Computed values

formula & case & theory & remark & intrinsic coercive field from the path's steepest slope (forward) [MV/cm] & intrinsic coercive field from the path's steepest slope (backward) [MV/cm] \\
\hline
lutetium-doped HfO2 in the polar Pca2_1 phase, Lu on 6.25% of cation sites with compensating V_O on 1.56% of O sites & -2% biaxially strained (001) film, disorder represented by a single Hf30Lu2O63 SQS, concerted polarization flip, polar and spacer layers exchanging roles & LDA & the same calculation in r2SCAN+rVV10 missed its lab check; real films switch at far lower fields & 13.7 & 12.1 \\